{"formula": "trigonal K2U(PO4)2", "sg": "P-3", "xc": "r2SCAN+U", "energy separation to the next valence band of the same spin [eV]": 0.07, "energy offset to the valence-band maximum of the other spin channel [eV]": 1.84}
{"formula": "monoclinic Sr2Ag2In", "sg": "C2/m", "xc": "r2SCAN", "enthalpy of formation [eV atom⁻¹]": -0.4}
{"formula": "Cs3CaPb2Cl9", "sg": "P-3m1", "xc": "r2SCAN shifted to the HSE06 gap + SOC", "long-wavelength index of refraction": 1.82, "high-frequency relative permittivity": 3.33, "real part of the complex refractive index at 589 nm": 1.89, "Δn(λ → ∞)": 0.001, "Δn at 589 nm": 0.001, "Abbe number Vd": 16}
{"formula": "monoclinic Sr2MnTaO6", "sg": "C2/m", "xc": "r2SCAN+U", "volume per atom [Å³/atom]": 13}